Calculated properties

Calculations on the reaction [C4H9S]* + RuCp2 → C5H5* + [C4H9S]Ru(C5H5) (RuCp2 = bis(cyclopentadienyl)ruthenium) at a full inhibitor layer of butanethiol (bound by BuSH → C4H9S* + ½ H2; 6.1 per nm²), less one molecule per cell, on Cu(111) (clean surface) (1.48 nm² supercell) with r2SCAN+rVV10 (remark: not checked against measurements; from a constrained structure, not a true saddle; the products lie above the transition state; the top may be a constrained point on the way into the layer) yield a transition-state energy (relative to the separated reactants) of 2.11 eV.